r2SCAN+rVV10 gives cubic NaCl (100)/cubic PbSe (100) a work of separation of 0.265 J/m², a shortest distance across of 3.21 Å and an interface dipole of -0.260 eV.
r2SCAN+rVV10 predicts that cubic ScS (100)/cubic ScSe (100) has a work of separation of 0.553 J/m², a shortest distance across of 2.85 Å and a contact potential of -0.210 eV.